Crystal, Symmetry, Case, Functional, Remark, Calculated minimum direct band gap [eV]
Hf2TiO6, P42/mnm, -, r²SCAN+D3(BJ), -, 3.095
Pb4SnS4Se, Imm2, "(010) surface, 11.8 Å film", HISS+SOC, -, 1.492
GeSSe, P21/c, "atomically thin sheet, 2-layer", r²SCAN+D3(BJ), -, 2.425
PbZnSe2, P63mc, -, r²SCAN+rVV10, -, 1.567
Sr2BiI, -, "(11-20)-oriented slab, ~10 Å thick, indexed on the ordered crystal's axes, outermost Bi replaced by Sb", BLYP, -, 1.166
MgAg2GeO4(100) surface, I-4, 5.0 Å thick layer, HSE12s, -, 2.795
KP(100) surface, P212121, 12.0 Å thick layer, HSE06, doubtful: the gap is so narrow that the bands may be crossed or inverted, 0.125
MgHg2SSe2, Cmc21, -, HSE06, -, 1.247
Mg2RuH6(111) surface, Fm-3m, 3.8 Å thick layer, HSE06, -, 4.848
fluorite-type RaF2(110) surface, -, 6.7 Å thick layer, HSE06, -, 6.663
Sr2ZnSb2, Cmc21, -, PBEsol, -, 0.497
Pb7S2Se2Te3(100) surface, P-1, 8.9 Å thick layer, HSE06, -, 0.986